Calculated properties

Crystal, Symmetry, Method, Remark, Energy of formation [eV/atom], experiment
Nb3Mo5, P4/mmm, r2SCAN+SOC, -, -0.1, -
Sr2RhAl, R3m, MACE-MPA-0 (machine-learned potential), -, -0.5, -
VWFe2Co8, P-4m2, DFT-r2SCAN, doubtful, 0.1, -
Fe2AlGe, Fmm2, DFT-PBEsol, -, -0.3, -
LiNbIrGa, F-43m, DFT-r2SCAN, -, -0.7, -
Cs2YScTe4, P-3m1, DFT-HSE06, -, -1.5, -
Mg4Pd3In, P4/mmm, PET-OMat-S (machine-learned potential), doubtful: it relaxed to a cell whose proportions differ from the given one's by over 8%, -0.6, -
Pt5CdSi, P4/mmm, PET-OMat-S (machine-learned potential), -, -0.4, -
Hf2TaMoS8, P3m1, DFT (LDA), -, -1.5, -
TiMoNiRu5, Pmm2, DFT-r2SCAN, -, -0.1, -
Al4ZrGeSe10, Amm2, DFT-PBEsol, -, -0.6, -
Cr3Ni, Pm-3n, DFT (LDA), -, 0.0, -
chalcopyrite CdGeAs2, -, DFT (LDA), -, -0.1, formation enthalpy -64.8 kJ/mol
Sc4Ag2LiAl, R-3m, RPA@r2SCAN, -, -0.2, -
Fe2Co3Pt2Ni, I-4m2, PET-OMat-S (machine-learned potential), -, -0.1, -
Ge3Sn2S3Se7, P3m1, MS0, doubtful: it includes the strain energy of another functional's geometry, -0.2, -
TaV3Ir2Co4, Pmc2_1, BEEF-vdW, doubtful: it includes the strain energy of another functional's geometry, -0.2, -
weberite-type Gd3NbO7, C222_1, MACE-MPA-0 (machine-learned potential), -, -3.4, -
MnIr2Al, P4/mmm, DFT-PBEsol, doubtful, -0.5, -
SnGeSeTe, R3m, rSCAN, doubtful: it includes the strain energy of another functional's geometry, -0.2, -
Cs2NbI6, Fm-3m, DFT-PBEsol, -, -1.2, -
Rb2AgBiF6, Fm-3m, DFT-PBEsol, -, -2.2, -
Nb2Zr2CN3, R-3m, vdW-DF-cx, -, -1.4, -
Ca2IrZnC, P4/mmm, DFT-HSE06, doubtful: it includes the strain energy of another functional's geometry, -0.3, -